Q: What does r2SCAN give for La9Co2NiBi3 [P-3m1]?
A: The computed energy band gap is 0.0 eV.

Q: What does PBEsol give for Ag4La3O4Y [No. 107]?
A: The computed energy band gap is 0.0 eV.

Task: estimate the HSE06 result for a KLiTe2Zn(100) slab [No. 12] (18.0 Å thick).
Answer: computed energy band gap 2.4 eV

Q: What does HSE06 give for an As2Ga4InSb3(11-20) slab [No. 160] (6.4 Å thick)?
A: The computed energy band gap is 0.7 eV.